α-cristobalite SiO2(101) with 4.9 single silanols per nm², reaction O-Ge(OMe)3* + Sb(SiMe3)3 → O-Ge(OMe)2(Sb(SiMe3)2)* + SiMe3(OMe) (ligand swap with a co-reactant; following O-H* + Ge(OMe)4 → O-Ge(OMe)3* + MeOH; the grafted Ge is bonded to one O of the surface), 1.63 nm² cell / r²SCAN+rVV10 / d(Ge–Sb) at the TS (bond formed) 2.64 Å / d(Si–O) at the TS (bond formed) 2.10 Å / R(Sb-Si) in the transition-state geometry, bond broken 2.67 Å / R(Ge-O) in the transition-state geometry, bond broken 1.99 Å / lower bound on the imaginary vibrational wavenumber of the transition state 76 cm-1